Simulation summary

HSE06 hybrid DFT gives Cd₂OS (space group #26) a net magnetic moment μ of 0.00 μ_B/atom.
r2SCAN meta-GGA predicts that LaThS2 (space group R-3m) has a theoretical density of 7.41 g/cm3, a signed distance to the hull of all other phases (positive above) of 11 meV per atom, a cohesive energy E_c of 6.17 eV/atom and a DOS at E_F of 0.59 per eV per atom.
r2SCAN meta-GGA gives Ti₃In (space group #221) a G of 42 GPa and a Young's modulus (Y) of 111 GPa.
r2SCAN meta-GGA gives Fe₂Ni₂ZnB₄ (space group #71) a signed distance to the hull of all other phases (positive above) of 36 meV per atom and a DOS at E_F of 0.27 per eV per atom.